Task: estimate the r2SCAN+rVV10 result for a stack of two Al2Si4O11 monolayers (remark: this method failed a lab check: normal stiffness).
Answer: normal stiffness 72.1 GPa/nm

Q: What does r2SCAN+rVV10 give for a stack of two TaNiTe2 monolayers?
A: The normal stiffness is 61.9 GPa/nm, the shear stiffness is 16.8 GPa/nm and the gap between the layers' outermost nuclei is 2.697 Å.

Q: What does r2SCAN+rVV10 give for bilayer SnF4 (remark: this method failed a lab check: normal stiffness)?
A: The normal stiffness is 149.9 GPa/nm.

Task: estimate the r2SCAN+rVV10 result for a stack of two PdCl2 monolayers (remark: this method failed a lab check: normal stiffness).
Answer: normal stiffness 53.5 GPa/nm

Q: What does r2SCAN+rVV10 give for a stack of two Nb2Se monolayers?
A: The normal stiffness is 75.9 GPa/nm, the shear stiffness is 31.9 GPa/nm and the gap between the layers' outermost nuclei is 2.772 Å.

Task: estimate the r2SCAN+rVV10 result for bilayer ZnPS3.
Answer: normal stiffness 54.5 GPa/nm, shear stiffness 12.3 GPa/nm and gap between the layers' outermost nuclei 3.283 Å

Task: estimate the r2SCAN+rVV10 result for bilayer InTeI (remark: this method failed a lab check: normal stiffness).
Answer: normal stiffness 27.7 GPa/nm

Task: estimate the r2SCAN+rVV10 result for a stack of two ZrTe2 monolayers.
Answer: normal stiffness 57.5 GPa/nm, shear stiffness 21.6 GPa/nm and gap between the layers' outermost nuclei 3.214 Å

Q: What does r2SCAN+rVV10 give for a stack of two PtSeS monolayers?
A: The normal stiffness is 41.3 GPa/nm, the shear stiffness is 38.2 GPa/nm and the gap between the layers' outermost nuclei is 2.761 Å.

Task: estimate the r2SCAN+rVV10 result for a stack of two PbBi2Te2S2 monolayers.
Answer: normal stiffness 32.0 GPa/nm, shear stiffness 13.5 GPa/nm and gap between the layers' outermost nuclei 3.170 Å

Q: What does r2SCAN+rVV10 give for a stack of two ZrSe3 monolayers?
A: The normal stiffness is 57.4 GPa/nm, the shear stiffness is 15.3 GPa/nm and the gap between the layers' outermost nuclei is 3.162 Å.

Q: What does r2SCAN+rVV10 give for a stack of two BiOCl monolayers (remark: this method failed a lab check: normal stiffness)?
A: The normal stiffness is 73.2 GPa/nm.

Task: estimate the r2SCAN+rVV10 result for a stack of two ScAgP2S6 monolayers.
Answer: normal stiffness 41.0 GPa/nm, shear stiffness 14.5 GPa/nm and gap between the layers' outermost nuclei 3.144 Å

Task: estimate the r2SCAN+rVV10 result for a stack of two CrO2F2 monolayers (remark: this method failed a lab check: normal stiffness).
Answer: normal stiffness 53.9 GPa/nm

Task: estimate the r2SCAN+rVV10 result for a stack of two NbNi2Te3 monolayers.
Answer: normal stiffness 55.3 GPa/nm, shear stiffness 14.6 GPa/nm and gap between the layers' outermost nuclei 3.117 Å

Q: What does r2SCAN+rVV10 give for bilayer NbOBr2 (remark: this method failed a lab check: normal stiffness)?
A: The normal stiffness is 40.7 GPa/nm.

Task: estimate the r2SCAN+rVV10 result for a stack of two MnCoTe4 monolayers.
Answer: normal stiffness 88.1 GPa/nm, shear stiffness 15.7 GPa/nm and gap between the layers' outermost nuclei 2.919 Å

Task: estimate the r2SCAN+rVV10 result for bilayer AgC2N2H2S2Cl (remark: this method failed a lab check: normal stiffness).
Answer: normal stiffness 43.7 GPa/nm

Q: What does r2SCAN+rVV10 give for a stack of two Zr2PS2 monolayers?
A: The normal stiffness is 62.1 GPa/nm, the shear stiffness is 16.7 GPa/nm and the gap between the layers' outermost nuclei is 2.942 Å.

Task: estimate the r2SCAN+rVV10 result for a stack of two NaSnPO3F(OH) monolayers (remark: this method failed a lab check: normal stiffness).
Answer: normal stiffness 84.2 GPa/nm

Q: What does r2SCAN+rVV10 give for a stack of two LaOI monolayers (remark: this method failed a lab check: normal stiffness)?
A: The normal stiffness is 29.6 GPa/nm.

Task: estimate the r2SCAN+rVV10 result for bilayer ThTe2.
Answer: normal stiffness 38.4 GPa/nm, shear stiffness 8.9 GPa/nm and gap between the layers' outermost nuclei 3.331 Å

Q: What does r2SCAN+rVV10 give for a stack of two LaAgP2Se6 monolayers?
A: The normal stiffness is 43.3 GPa/nm, the shear stiffness is 19.2 GPa/nm and the gap between the layers' outermost nuclei is 3.101 Å.

Q: What does r2SCAN+rVV10 give for a stack of two BaCNSCl(H2O) monolayers (remark: this method failed a lab check: normal stiffness)?
A: The normal stiffness is 42.8 GPa/nm.

Task: estimate the r2SCAN+rVV10 result for a stack of two TiVS4 monolayers.
Answer: normal stiffness 71.6 GPa/nm, shear stiffness 25.2 GPa/nm and gap between the layers' outermost nuclei 2.913 Å

Q: What does r2SCAN+rVV10 give for a stack of two SbS2 monolayers?
A: The normal stiffness is 53.5 GPa/nm, the shear stiffness is 12.3 GPa/nm and the gap between the layers' outermost nuclei is 2.121 Å.

Task: estimate the r2SCAN+rVV10 result for a stack of two Bi2TeSe2 monolayers.
Answer: normal stiffness 37.9 GPa/nm, shear stiffness 19.0 GPa/nm and gap between the layers' outermost nuclei 2.721 Å

Q: What does r2SCAN+rVV10 give for a stack of two AgTe monolayers?
A: The normal stiffness is 50.5 GPa/nm, the shear stiffness is 20.4 GPa/nm and the gap between the layers' outermost nuclei is 3.031 Å.

Task: estimate the r2SCAN+rVV10 result for a stack of two CaB2Se6 monolayers.
Answer: normal stiffness 106.0 GPa/nm, shear stiffness 14.7 GPa/nm and gap between the layers' outermost nuclei 2.061 Å

Q: What does r2SCAN+rVV10 give for bilayer GaGeS?
A: The normal stiffness is 45.2 GPa/nm, the shear stiffness is 14.5 GPa/nm and the gap between the layers' outermost nuclei is 3.133 Å.

Q: What does r2SCAN+rVV10 give for bilayer VOF3 (remark: this method failed a lab check: normal stiffness)?
A: The normal stiffness is 57.2 GPa/nm.

Task: estimate the r2SCAN+rVV10 result for a stack of two MgI2 monolayers (remark: this method failed a lab check: normal stiffness).
Answer: normal stiffness 32.5 GPa/nm